{"compound": "zincite (zinc oxide)", "system": "Na_Zn-Ag_Zn, charge 0, spin 1, about Cs symmetry, nucleus: Zn with 4 O at 1.95 to 1.96 Å, 3.35 Å from the atom with the most spin, mean of 2 alike", "method": "PBEsol on HSE06 geometries", "remark": "the sign means little, as η is near 1", "⁶⁷Zn electric quadrupole coupling e²qQ/h [MHz]": 5.47}